{"compound": "rhombohedral BeCl6GeKNa", "space_group": "R3", "method": "r²SCAN", "remark": "doubtful", "hole effective mass (harmonic mean over directions) [mₑ]": 4.474}
{"compound": "MnGeF6", "space_group": "P-1", "method": "PBEsol", "remark": "doubtful", "hole effective mass (harmonic mean over directions) [mₑ]": 3.740}